Computed values

Formula  Symmetry  Functional  Remark  E_surf [J/m2]
(2-1-11) Fe1 Ni1 Pt1 surface  #151  r2SCAN meta-GGA  -  1.93
(02-21) F3 N1 surface  #147  r2SCAN+rVV10  perhaps lowered by a distortion  0.06